formula	system	theory	remark	result
SiH3OH* dissociation into SiH3* and OH* on Mo(321)	-	r2SCAN+rVV10//rev-vdW-DF2	not checked against measurements	reaction energy for separately adsorbed reactants and products -1.31 eV
interstitial O2 molecule in InGaZnO4 (amorphous, low density, 5.24 g/cm³)	void-adjacent site where it sits as triplet O2 in charge state 0, neither O bonded to a metal, EF at the CBM, relative to O2 gas	DFT-r2SCAN	a learned potential made the glass; not checked against measurements, and a related check on crystals missed; without dispersion; one site in one model	charged-state formation energy (q = 0) -0.11 eV; charged-state formation energy (q = -1) -0.26 eV; charged-state formation energy (q = -2) -0.30 eV